Within DFT (r2SCAN), interstitial O near the interface of amorphous HfO2 on amorphous In3GaZn2O8 (2.8 Å into the amorphous HfO2 from interface 1, bonded to 3 Hf + 1 O at charge +2, bonded to 3 Hf at charge -2) (remark: one site in one model; a metastable level in HSE06; the glass itself may hold the carrier; the defect moves or rebonds away from this site; the same calculation in HSE06 missed its lab check) is found to have a (0/-1) charge transition level above the VBM of amorphous In3GaZn2O8 of 0.31 eV.
Within HSE06 on r2SCAN geometries, an O atom (bonded to 1 In and 2 Ga at 1.82 to 2.25 Å) in amorphous In-Ga-Zn oxide (In:Ga:Zn = 2:3:1) (defect-free, quenched sample 2) (remark: such values missed their lab check; a learned potential made the glass) is found to have an electric quadrupole coupling constant C_Q of the O-17 nucleus of 6.50 MHz.
Within LAK on r2SCAN geometries, InGaZnO4 (R3m) with Ge on 11.1% of the Zn sites (1.4×10²¹ cm⁻³) (crystal with Ga and Zn in separate layers, periodic array of neutral dopants, at the undoped r2SCAN lattice, no spin-orbit coupling) (remark: not checked against measurements) is found to have a doping-induced valence band edge shift (aligned at the host cores) of -0.167 eV, a spectral weight retained by the valence band edge of 72 %, a proportion of the VBM wavefunction residing on Ge of 0.1 %, a dopant-induced CB edge shift (host-core reference) of -0.171 eV, a Bloch spectral weight of the CB edge of 97 % and a Ge character of the CBM of 2.3 %.
*C2H5 + *O → *C2H4 + *OH on Cu(111) was studied in r2SCAN+rVV10//rev-vdW-DF2 (remark: the same calculation in rev-vdW-DF2 missed its lab check), where its Ea relative to separately adsorbed reactants equals 0.77 eV.
single Pd atom on freestanding monolayer 1H-MoSe2 with an O_Se substitutional defect in the upper face (at the transition state for crossing the sheet) was studied in r2SCAN+rVV10, where its distortion energy of the sheet equals 5.42 eV.
Within HSE06 ΔSCF on r2SCAN geometries, a nitrogen–sodium defect pair (N_O–Na_i) in α-quartz SiO2 (charge 0, atom: N with 2 Si at 1.63 Å and 1 Na at 2.32 Å, part of the defect) (remark: such values missed their lab check) is found to have a N 1s core-level shift with respect to N_O in the -1 charge state of 1.31 eV.
Within ωB97M-V//PBE0-D3(BJ), the gas-phase reaction Al(N(CH3)2)2(Me-amd) → AlH(N(CH3)2)(Me-amd) + CH3NCH2 (Me-amd: N,N'-dimethylacetamidinate) (remark: this method missed its lab check on main-group barriers) is found to have a ΔH‡_298 (single step) of 211.2 kJ mol⁻¹.
One impact of a neutral 14.3 eV Xe atom on pristine platinum (111) surface (incidence angle 45° from the surface normal, impact parameters 1.61 and 1.20 Å to two top-layer Pt atoms, slab at 0 K, at peak force on the projectile) was studied in DFT (r2SCAN) (remark: not checked against measurements; one trajectory, not a mean), where its system potential energy measured from that of the unperturbed target and the free projectile equals 4.68 eV.
The etch step *OH + *OH → *O + H2O(g) (H2O forming from OH and a neighbouring OH; once the site has reacted with 2 HBr) on clean MgO(100) surface (in-plane cell area of 1.41 nm²) was studied in RPBE//r2SCAN+rVV10 (remark: not checked against measurements; a higher saddle may lie on the way; the initial surface may have a lower form; the saddle covers only a later part of the step), where its activation energy barrier equals 1.39 eV and its ΔE_overall (maximum of later-state minus earlier-state energy, incl. desorption) equals 1.39 eV.
Within HISS, V_O near the a-Al2O3/a-InGaZn4O7 interface (2.6 Å into the amorphous InGaZn4O7 from interface 2, total charge 0, reaction: the O vacancy + H2 → 2 H on its cations) (remark: one path at one site in one model; not checked against measurements) is found to have a reverse barrier of 1.55 eV.
Within DLPNO-CCSD(T)/CBS//B3LYP-D4 plus ωB97M-V/SMD solvation with no outer waters, the aqueous equilibrium [Bi(H2O)8]³⁺ + C6H4O2²⁻ ⇌ [Bi(C6H4O2)(H2O)3]⁺ + 5 H2O (ligand, in any protonation state: catecholate) (remark: the same calculation in ωB97M-V/SMD missed its lab check; the method's mean absolute error on like measurements is 9.5 log units) is found to have a log K for binding at 25 °C of 48.2.
An In atom (neighbours O at 2.04, 2.08, 2.19 and 2.28 Å; nearest metal Ga at 2.83 Å; 1.82 Å from the defect) with the most spin in its sphere at an O vacancy (charge +1; the missing O was bonded to 2 In and 1 Ga; nearest metals In at 1.8 Å, Ga at 2.0 Å, Zn at 3.0 Å, In at 3.1 Å and Ga at 3.4 Å) in a-InGaZnO4 (low density, 4.75 g/cc) was studied in DFT (r2SCAN) (remark: a learned potential made the glass; this form is never the stable one in HSE06), where its Ns↑ − Ns↓ in the atom's PAW sphere equals 0.061 electrons, its p-projected spin density integrated over the atomic PAW sphere equals 0.075 electrons and its l = 2 spin population in the atom's PAW augmentation sphere equals 0.013 electrons.
Within r2SCAN+rVV10, Pt adsorbed on free-standing single-layer h-BN (remark: such values missed their lab check) is found to have a transition level ε(+1/0) measured from the VBM of -0.39 eV, a (+1/0) charge transition level relative to the vacuum level of -6.44 eV, a transition level ε(0/-1) measured from the VBM of 3.42 eV and a (0/-1) charge transition level relative to the vacuum level of -2.62 eV.
The reaction [C4H7O]* + Ru(chd)(CO)3 → [C4H7O]Ru(chd)(CO)2* + CO (Ru(chd)(CO)3 = tricarbonyl(1,3-cyclohexadiene)ruthenium) at a full inhibitor layer of butanal (bound by butanal → C4H7O* + ½ H2; 5.6 per nm²) on clean TiN(100) (supercell area of 1.78 nm²) was studied in rev-vdW-DF2//r2SCAN+rVV10 (remark: not checked against measurements; from a constrained structure, not a true saddle), where its transition-state energy relative to the separated reactants equals 4.53 eV.
Within ωB97M-V/SMD//B3LYP-D4, the second intermediate in the aqueous cleavage of the Si-O bond of SiF3-OB(OH)3⁻ (a cluster model of borosilicate glass) by water (3 further explicit waters, in pure water, associative path; at this point: adduct) is found to have a WBI(Si–O_leaving) of 0.70, an IAO partial charge of the central Si of 1.99 e and a q_IAO(leaving O) of -0.89 e.
The reaction MoO2Cl2 → MoO2Cl* + Cl* at a full inhibitor layer of pyridine (bound by pyridine → C5H4N* + ½ H2; 4.6 per nm²) on clean (110) surface of molybdenum (supercell area of 1.54 nm²) was studied in rev-vdW-DF2//r2SCAN+rVV10 (remark: not checked against measurements; the adsorbed precursor is ionized, so this holds only at about one per cell), where its reaction barrier from the adsorbed state equals 0.93 eV.
C on Si's site in zinc-blende GeSi (space group F-43m) was studied in DD-RSH-CAM, where its sole stable charge state equals 0.00 e.
A surface Al atom (bonded to 3 O, and to Cl of the adsorbate; 0.5 Å above the adsorbate-free surface's top heavy atom) beside reacted SiMeCl3 (split into CH3Cl2Si (on Al and O) and Cl (on Al)) on clean α-Al2O3(0001) slab (adsorbed at a surface density of 0.73 × 10¹⁴ per cm²) was studied in PBEsol ΔSCF on r2SCAN+rVV10 geometries (remark: its lab check passed, but had no case like this; its calibration, in a metal, may not carry over; other products may be lower), where its Al 2p3/2 binding energy (referenced to the vacuum level of the adsorbate-free surface, calibrated to one measured line) equals 77.80 eV.
the gas-phase dissociative ionization e⁻ + SiMe(NHMe) → Si(NHMe) + CH3⁺ + 2 e⁻ was studied in PBE0-D3(BJ)//ωB97X-D3(BJ) (remark: not checked against measurements), where its 0 K thermochemical threshold energy equals 13.01 eV.
An In atom (bonded to 5 O; to 6 O without the defect; 2.64 Å from the defect) at an O vacancy holding two H (charge +2; as one H on metal and a hydroxyl; the missing O was bonded to 2 In and 2 Zn; nearest metals Zn at 1.9 Å, In at 2.2 Å, In at 2.2 Å, Zn at 2.6 Å and Zn at 3.5 Å) in amorphous indium gallium zinc oxide with an atomic ratio of In:Ga:Zn = 2:1:1 was studied in HSE06 on r2SCAN geometries (remark: such values missed their lab check, which had only other elements; a learned potential made the glass), where its ¹¹⁵In nuclear quadrupole coupling constant (C_Q) equals 300 MHz.
Within ωB97M-V/SMD//B3LYP-D4, the aqueous cleavage of the Si-O bond of Si(OSiH3)(OH)2-OSiH3 (a cluster model of SiO2) by water (helped by H2PO4⁻) (3 further explicit waters, etchant at 1 mol/L, associative path) (remark: this method missed its lab check) is found to have a Gibbs free energy of the reactant complex relative to the separated reactants at 25 °C of 11.1 kJ mol⁻¹, a relative Gibbs energy of TS1 (Si-O formation, 25 °C, separated reactants taken as zero) of 57.4 kJ mol⁻¹, a relative Gibbs energy of intermediate 1 (adduct, 25 °C, separated reactants = 0) of 47.1 kJ mol⁻¹, a ΔG(separated reactants → adduct Int2) at 25 °C of 55.7 kJ mol⁻¹, a Gibbs free energy of TS3 (Si-O bond cleavage and H transfer) relative to the separated reactants at 25 °C of 61.5 kJ mol⁻¹ and a ΔGPC relative to isolated reactants (T = 25 °C) of 26.5 kJ mol⁻¹.
Within DD-RSH-CAM, an antimony dopant on a molybdenum site (SbMo) in hexagonal MoTe2 (remark: this method missed its lab check) is found to have a transition level ε(+1/0) measured from the VBM of 0.23 eV, a transition level ε(+1/0) measured down from the CBM of 0.91 eV, a transition level ε(0/-1) measured from the VBM of 0.49 eV and a transition level ε(0/-1) measured down from the CBM of 0.65 eV.
Ti_Si in CsCl-type RuSi(110) (Ru/Si termination, site depth 4.2 Å) was studied in RPBE on rescaled rev-vdW-DF2 geometries (remark: the same calculation in rev-vdW-DF2 missed its lab check on pure metals), where its formation energy of substitutional Ti on the Si site (referenced to the elemental solids) equals -0.86 eV.
the transition state of the gas-phase addition MoO2F2 + HCHO → Mo(HCOO)(OH)F2 (singlet path, step 2 of 2) was studied in ωB97X-D3(BJ), where its imaginary frequency ν‡ (absolute value) equals 1686 cm⁻¹, its length of the additional Mo-C bond between the two reactants equals 2.37 Å, its order of the additional molybdenum-carbon bond between the two reacting species from Mayer analysis equals 0.20, its length of the additional Mo-O bond between the two reactants equals 1.97 Å, its order of the additional molybdenum-oxygen bond between the two reacting species from Mayer analysis equals 0.88 and its Hirshfeld charge of the first reactant fragment equals 0.00 e.
Within PBEsol (partly with r2SCAN force constants) + T-matrix and Boltzmann transport, In on Hf's site in monoclinic HfO2 (space group P21/c) (charge -1, no free-carrier scattering, 1e20 defects/cm³, averaged over directions) (remark: the same calculation in r2SCAN missed its lab check on dopants that give free carriers; the host's anharmonic force constants fit less well than usual) is found to have a κ_lat at 300 K with the defects modeled as pure mass disorder of 12.8 W m-1 K-1.
N on O's site in a stack of amorphous Al2O3 between TaN(001) electrodes (at interface 1, 2.1 Å away from the last atomic plane of the electrode, bonded to 2×Al and 1×Ta, 8.0×10¹³ cm⁻²) was studied in DFT (r2SCAN) (remark: one site in one model), where its electrons donated by the defect to the electrode (Bader) equals -0.46, its d(N–Al), shortest bond of the N atom equals 1.88 Å and its net atomic charge of N from Bader analysis equals -2.15 e.
the gas-phase dissociative electron attachment e⁻ + CoMe → Co + CH3⁻ was studied in CCSD(T)//ωB97X-D3(BJ) (remark: not checked against measurements; spin-contaminated), where its 0 K thermochemical threshold energy equals 2.50 eV.
Within CCSD(T)//ωB97X-D3(BJ), the gas-phase protolysis SnCl4 + N2H4 → Sn(NH2NH)Cl3 + HCl is found to have an enthalpy change from reactants to products at 298 K of 59.7 kJ mol⁻¹.
the splitting of surface-bound Mo(NH3)Br into surface-bound Mo(NH2)Br and one hydrogen adatom on the (001) face of beta-Mo2N terminated by molybdenum and nitrogen was studied in optB88-vdW//rev-vdW-DF2 (remark: the same calculation in rev-vdW-DF2 missed its lab check), where its Ea from the adsorbed reactant equals 0.72 eV.
Within HSE06 on r2SCAN+rVV10 geometries, the SnS2/Ga2S3 heterobilayer with polar α-In2Se3-type Ga2S3 (1×1 SnS2 overlayer on the sixfold side of a 1×1 polar layer strained to match it, polarization directed away from the overlayer) (remark: not checked against measurements) is found to have a valence band edge relative to the vacuum level above the top surface (at 0.28 of the distance from Γ to M) of -7.411 eV, a VBM weight on layer 1 from the bottom of 3 %, a VBM weight on layer 2 from the bottom of 97 %, a Γ-point CB edge position vs. top vacuum level of -5.001 eV, a layer-resolved CBM weight (layer 1, numbered bottom to top) of 98 % and a layer-resolved CBM weight (layer 2, numbered bottom to top) of 2 %.
the aqueous cleavage of the Si-N bond of Si(NH2)2F-NHSiH3 (a cluster model of silicon nitride) by HF2⁻ (3 further explicit waters, etchant at 1 mol/L, associative path) was studied in DLPNO-CCSD(T)/CBS//B3LYP-D4 plus ωB97M-V/SMD solvation (remark: this method missed its lab check; probably overstates the barrier, as another protonated group would leave first; another path, with a much lower barrier, may be taken instead; ωB97M-V's Si-N barriers are far below those from measured etch rates), where its maximum Gibbs energy rise from the reactants or any minimum to a later transition state at 25 °C equals 58.2 kJ mol⁻¹ and its log10 of the Eyring rate constant per bond (s⁻¹) at 25 °C and 1 M etchant equals 2.6.
Within B2GP-PLYP-D3(BJ)//ωB97X-D3(BJ), the gas-phase ion-pair formation e⁻ + YMe → Y⁺ + CH3⁻ + e⁻ (remark: not checked against measurements; a ground state's spin is unsure) is found to have a 0 K thermochemical threshold energy of 9.02 eV.